DFT results

r²SCAN gives interstitial O2 in an amorphous In–Ga–Zn oxide with atomic ratio In:Ga:Zn = 1:4:1 (at a site beside a void where it rests at charge 0 as a triplet O2 molecule, with O bonded to Zn at 2.37 Å, and O bonded to Zn at 2.50 Å) (remark: a learned potential made the glass; not checked against measurements, and a related check on crystals missed; one site in one model) a charge-state transition level (0/2-) under the CBM of 0.42 eV, a charge-state transition level (0/1-) under the CBM of 0.71 eV and a charge-state transition level (1-/2-) under the CBM of 0.12 eV.